G0W0@HSE06 gives CrO2H2 in C2/m (start: HSE06) a G0W0 quasiparticle band gap with an HSE06 starting point of 4.41 eV, a G0W0/HSE06 lowest spin-allowed direct bandgap of 4.62 eV, a CBM exchange splitting (G0W0, HSE06 starting point) of 0.00 eV and a splitting between majority- and minority-spin valence band edges in HSE06-based G0W0 of 0.00 eV. r²SCAN gives WTaCN in Pmm2 a mass density of 15.29 g/cc, an energy above the lowest-energy combination of other phases of 46 meV atom⁻¹, a cohesive energy of the solid of 7.80 eV/atom and a density of states at the Fermi level of 0.07 per eV per atom. r²SCAN gives Co3Fe3AsP2 in Imm2 a largest atom-resolved magnetic moment of 3.01 Bohr magnetons, a saturation magnetization of 1.19 T, an absolute value of the spin polarization at EF of 100 % and a FM stabilisation energy against the most favourable competing order of 77 meV per magnetic atom. PBEsol+DMFT at 600 K, paramagnetic predicts that Sr2NiIrO6 in I4/m (double counting: following, kelvin: 600) has a DMFT long-time local moment along one axis in the paramagnetic state, maximum over sites of 1.8 Bohr magnetons and a largest equal-time local moment ⟨m_z²⟩^(1/2) from dynamical mean-field theory (DMFT) of 1.83 Bohr magnetons. GGA-PBE gives HgF2 in I4/mcm a formation energy from the elements of -1.23 eV/atom. Experimentally, HgF2 (Fm-3m) has a formation enthalpy of -405 kJ/mol (298 K). r²SCAN predicts that IrLa2Si in Pmn2_1 has a mass density of 8.18 g/cc, a cohesive energy of the solid of 5.72 eV/atom and a density of states at the Fermi level of 1.16 per eV per atom. GGA-PBE predicts that SnPd2Li2 in R3m (compare: mixture) has a PBE-optimized volume of 15.79 Å³/atom and a PBE formation energy of -0.573 eV/atom. GGA-PBE gives antiperovskite Ca3PN in Pnma a mass density of 2.60 g/cc, an energy above the lowest-energy combination of other phases of -94 meV atom⁻¹ and a cohesive energy of the solid of 3.96 eV/atom. r²SCAN gives ZnCa2Li in Fm-3m a calculated bandgap of 0.00 eV. r2SCAN+U fit to orders predicts that VO2(M1) has a width of the magnon spectrum from mapping the energies of magnetic orders onto a spin model of 260 meV, a Curie-Weiss temperature from energy mapping of 295 K and a spin stiffness D (fit to magnetic orderings) of 278 meV Å². Experimentally, it has a Curie-Weiss temperature of -720 K. r²SCAN gives RbCuMgS2 in I-4m2 a net spin moment of 0.00 μB/atom. r²SCAN gives NaBiCo2O6 in R3 a calculated bandgap of 0.00 eV. r2SCAN+U predicts that FeLiF4 in P2/c has a largest atom-resolved magnetic moment of 4.01 Bohr magnetons, a saturation magnetization of 0.00 T and a FM stabilisation energy against the most favourable competing order of -8 meV per magnetic atom. r2SCAN with spin-orbit coupling gives CaLu2O4 in Fd-3m a r2SCAN spin splitting at the valence band maximum of 0.000 meV, a Rashba parameter at the VBM (r2SCAN) of 0.00 eV Å, a r2SCAN spin splitting at the conduction band minimum of 0.000 meV, a r2SCAN Rashba coefficient αR at the CBM of 0.00 eV Å and a valley splitting Δv of the valence band edge at the r²SCAN level of 0.000 meV. r²SCAN predicts that PdK2H4 in I4/mmm has a mass density of 2.42 g/cc, an energy above the lowest-energy combination of other phases of -34 meV atom⁻¹ and a cohesive energy of the solid of 2.52 eV/atom. HSEsol predicts that Sr3SbBr3 in Pm-3m has a volume per atom of 36.8 Å³/atom. r²SCAN gives LiC6I in P3 a volume per atom of 14.6 Å³/atom. r2SCAN+rVV10 predicts that TaCuRb2Se4 in Fddd has a formation energy from the elements of -1.11 eV/atom. r2SCAN+rVV10 predicts that Eu2BS3Br in Cc has a mass density of 4.86 g/cc, an energy above the lowest-energy combination of other phases of 98 meV atom⁻¹ and a cohesive energy of the solid of 4.78 eV/atom. r²SCAN gives BeNi8ThSi4 in Cc a net spin moment of 0.00 μB/atom. r2SCAN+rVV10 gives Be2LiCsO3 in Cm a net spin moment of 0.00 μB/atom. r²SCAN predicts that Ra3MoO6 in R-3 has a formation energy from the elements of -2.66 eV/atom. r2SCAN, of the electrons alone, at long wavelengths predicts that TaRbF6 in Fm-3m has a n of 1.287 and an optical birefringence of 0.000. r2SCAN+rVV10 gives PbIBr in Pnma a calculated direct gap Eg^dir of 3.00 eV. HSE gives ZnLiCsSe2 in I-4m2 a calculated direct gap Eg^dir of 2.98 eV. r²SCAN predicts that Cu4GeO8 in F-43m has a mass density of 5.52 g/cc and a cohesive energy of the solid of 4.04 eV/atom. r2SCAN+U predicts that VFeO3 in R3c has a largest atom-resolved magnetic moment of 3.86 Bohr magnetons, a saturation magnetization of 0.00 T and a FM stabilisation energy against the most favourable competing order of -165.3 meV per magnetic atom. Experiment gives VFeO3 (phase not stated) a saturation moment per atom of 0.03 μB (4.2 K, at 11 kG, weak net moment, vibrating coil magnetometer). HSE gives CuLi4NaN2 in P6/mmm a calculated bandgap of 0.74 eV. GGA-PBE gives BiSn3PdCs3 in P2_1/m a mass density of 5.00 g/cc, an energy above the lowest-energy combination of other phases of 19 meV atom⁻¹ and a cohesive energy of the solid of 2.61 eV/atom. GGA-PBE predicts that KMoF6 in P42/mcm has a largest atom-resolved magnetic moment of 0.51 Bohr magnetons, a saturation magnetization of 0.00 T and a FM stabilisation energy against the most favourable competing order of -1 meV per magnetic atom. GGA-PBE predicts that CaHfAu2Ge2 in P-4m2 has a volume per atom of 22.0 Å³/atom. r2SCAN+rVV10 predicts that Pb2Tl2Si2O7 in P-3m1 has a net spin moment of 0.00 μB/atom.